amorphous phase of In-Ga-Zn-O with 1:4:1 cation stoichiometry, O atom (bonded to 3 Ga; 2.34 Å from the defect) at interstitial H (charge -1; as a hydroxyl; nearest metals Ga at 2.4 Å, Zn at 2.4 Å, Ga at 2.5 Å, Ga at 2.5 Å and In at 2.8 Å)
functional: r2SCAN
remark: such values missed their lab check; a learned potential made the glass; metals trap two of the electrons, and in HSE06 such forms are almost never as stable as charge +1
quadrupole coupling C_Q of ¹⁷O: 6.32 MHz
field-gradient asymmetry η: 0.44